Calculated properties

formula  symmetry  system  theory  conduction-band effective mass [m_e]
monoclinic ordered Ga$_{0.5}$Al$_{0.375}$In$_{0.125}$As$_{0.75}$Sb$_{0.25}$  Cm  +1.2% strain applied along the [100] axis  DFT-HSE06  0.09